DFT results

Sn2GeZnSe4 (space group Pm, no. 6) | rev-vdW-DF2 | calculated smallest direct gap 0.308 eV
Ba2LaTaO6 (space group R-3), +1.5% uniaxial strain along [1-100], other dimensions held | BEEF-vdW (remark: doubtful) | hole mass (harmonic mean over directions) 2.241 m_e